DFT results

HSE06 at r2SCAN's lattice gives a sodium substitutional on zinc paired with a sulfur substitutional on oxygen in zincite (zinc oxide) (net charge +3, C1 with pseudo-Cs symmetry) (remark: further local modes may be missing) a mean distance from S to 2 O neighbours (for the defect's S) of 1.611 Å.